{"formula": "RbAlW2O8", "sg": "P-3m1", "xc": "r2SCAN+U", "bulk modulus B [GPa]": 40}
{"formula": "BN4S4F3", "sg": "P2_1/c", "xc": "r2SCAN+rVV10", "bulk modulus B [GPa]": 14}
{"formula": "LaNiZn", "sg": "P-62m", "xc": "r2SCAN+rVV10", "bulk modulus B [GPa]": 77}
{"formula": "ThSi", "sg": "Pnma", "xc": "r2SCAN+rVV10", "bulk modulus B [GPa]": 101}
{"formula": "Fe5Pt6Ge", "sg": "Immm", "xc": "r2SCAN", "bulk modulus B [GPa]": 211}
{"formula": "Sr2Al2O5", "sg": "Ima2", "xc": "r2SCAN", "bulk modulus B [GPa]": 140}
{"formula": "LuOsB2", "sg": "Pnma", "xc": "r2SCAN", "bulk modulus B [GPa]": 230}
{"formula": "BaTi2As2O", "sg": "P4/mmm", "xc": "LDA", "bulk modulus B [GPa]": 92}
{"formula": "Tl3LaO6", "sg": "P2_1/m", "xc": "r2SCAN", "bulk modulus B [GPa]": 127}
{"formula": "Zn2FeAlTi2(PO4)6", "sg": "R3", "xc": "r2SCAN+U", "bulk modulus B [GPa]": 149}
{"formula": "Mg2Cd3TeS4", "sg": "I-4m2", "xc": "r2SCAN+rVV10", "bulk modulus B [GPa]": 57}
{"formula": "Y5Co5Ga", "sg": "Cmcm", "xc": "r2SCAN", "bulk modulus B [GPa]": 78}
{"formula": "InBi2Te", "sg": "P4/mmm", "xc": "r2SCAN+rVV10", "bulk modulus B [GPa]": 50}
{"formula": "AgAl3As2Te2", "sg": "C2", "xc": "r2SCAN+rVV10", "bulk modulus B [GPa]": 62}
{"formula": "YThN2", "sg": "P4/mmm", "xc": "r2SCAN", "bulk modulus B [GPa]": 178}
{"formula": "La3MgN", "sg": "Pm-3m", "xc": "PBEsol", "bulk modulus B [GPa]": 61}
{"formula": "K3SeI", "sg": "Pnma", "xc": "r2SCAN+rVV10", "bulk modulus B [GPa]": 13}
{"formula": "Cs2PtSe2", "sg": "Immm", "xc": "r2SCAN+rVV10", "bulk modulus B [GPa]": 33}
{"formula": "Mg2PdAg", "sg": "P4/mmm", "xc": "r2SCAN", "bulk modulus B [GPa]": 83}
{"formula": "Ba3OsN3", "sg": "P6_3/m", "xc": "r2SCAN", "bulk modulus B [GPa]": 55}
{"formula": "Ni21Sn2B6", "sg": "Fm-3m", "xc": "r2SCAN", "bulk modulus B [GPa]": 236}
{"formula": "TcIr3", "sg": "P6_3/mmc", "xc": "r2SCAN", "bulk modulus B [GPa]": 373}
{"formula": "Hg3BeTe4", "sg": "P-43m", "xc": "r2SCAN", "bulk modulus B [GPa]": 44}
{"formula": "CrNi31", "sg": "I4/mmm", "xc": "r2SCAN", "bulk modulus B [GPa]": 213}